Computed values

B3LYP-D4/C-PCM run on aqueous oxidation of the Si-Si bond of Si(SiH3)(OH)2-SiH3 (a cluster model of silicon) by H2O2 with F⁻, 3 further explicit waters, etchant at 1 mol/L, its parts already together, multistep oxidation (remark: this method missed its lab check) finished: Gibbs energy rise at 25 °C (between the two points that set ωB97M-V's barrier) = 50.0 kJ/mol